DFT results

[a fit to the RPA's screening (on r²SCAN's bands)] LiMgH3 [R3c]: screening wave vector = 1.17 Å⁻¹
[r²SCAN+rVV10] Cl₇Fe₂Mn [P1̄]: formation enthalpy = -1.3 eV/atom
[DFT-PBE] MoSi2-type Al₂Fe: cell volume per atom = 13 Å³/atom
[DFT-PBE] thallium molybdate [C2]: magnetization M = 0.0 Bohr magnetons per atom
[r²SCAN+U] CoLaNaO₃ [P4/mmm]: magnetization M = 0.2 Bohr magnetons per atom
[DFT-PBE] titanium silicon carbide MAX phase: magnetization M = 0.0 Bohr magnetons per atom
[DFT-HSE06] BLiMgN₂ [I4̄m2]: theoretical E_g^dir = 4.69 eV
[r²SCAN+U+rVV10] CoIO₃Rb₃ [P6₃/m]: cell volume per atom = 25 Å³/atom
[r²SCAN+rVV10] IMnY [P3̄m1]: density = 5.30 g/cm3, decomposition energy (negative if stable) = 18 meV per atom, E_coh = 3.86 eV/atom, DOS at E_F = 0.30 per eV per atom
[DFT-r2SCAN] LaBiCu2Se4 [P3m1]: formation enthalpy = -0.9 eV/atom
[DFT-r2SCAN] Cs₂Pb₂S₃ [Cm]: magnetization M = 0.0 Bohr magnetons per atom
[r²SCAN+rVV10] InLiMg₂S₄ [I4̄]: formation enthalpy = -1.4 eV/atom
[DFT-r2SCAN] LiNbO3-type O₃PbZn: formation enthalpy = -1.2 eV/atom
[DFT-HSE06] Be₂FP [R3̄m]: theoretical band-gap energy = 2.8 eV
[DFT-r2SCAN] K2B6H6 [Fm-3m]: clamped-ion permittivity ε_∞ computed with the r2SCAN functional = 2.76
[DFT-r2SCAN] cupric oxide [P4₂/m]: density = 6.61 g/cm3; vs expt.: CuO (tenorite, C2/c): density = 6.5 g/cm³ (mineral specific gravity)
[DFT-PBE] BBeMg [F4̄3m]: shear modulus μ = 18 GPa, tensile modulus = 52 GPa
[r²SCAN+rVV10] Li2Hg3S4 [P-1]: formation enthalpy = -0.6 eV/atom
[DFT-r2SCAN] AlHTe [R3̄]: formation enthalpy = -0.3 eV/atom
[PBE against the same mixture] Br₅KLi₄ [P2₁], compare: mixture: PBE energy relative to the mixture of competing phases = -4 meV per atom
[DFT-r2SCAN] BaAl2S4 [Fdd2]: theoretical band-gap energy = 3.6 eV; vs expt.: BaAl2S4 (cubic, Pa-3): band gap = 4.1 eV
[DFT-r2SCAN] europium orthosilicate [Ama2]: density = 6.47 g/cm3, E_coh = 6.10 eV/atom; vs expt.: Eu2SiO4 (monoclinic, P21/c): density = 6.67 g/cm³ (single crystal, 293 K)
[DFT-r2SCAN] EuSi(BO3)2 [R-3]: theoretical band-gap energy = 1.3 eV
[DFT-r2SCAN] LuAP (LuAP): clamped-ion permittivity ε_∞ computed with the r2SCAN functional = 3.82